Simulation summary

We ran DFT (PBEsol) on an individual B atom on the (110) surface of Rh and found that its d<sub>min</sub>(adatom–Rh) at the lowest-energy adsorption site is 1.98 Å, its h<sub>ad</sub> at the global-minimum site (zero at the clean surface's outermost atom) is 0.37 Å, its net atomic charge from Bader analysis at the most stable site is 0.30 e and its absolute Hirshfeld spin moment of the adatom at its most stable site is 0.00 μ_B.